Calculations on bis(cyclopentadienyl)ruthenium adsorbed on amorphous HfO2 with 6.7 F per nm² (1.19 nm² cell, gas at 10 Pa) with transition-state theory on optB88-vdW//r2SCAN+rVV10 (remark: not checked against measurements; one patch of a glass that a learned potential made; the slab has a lower form) yield a log10 of the equilibrium fractional coverage by the intact molecule, ignoring reactions (250 °C) of -2.8.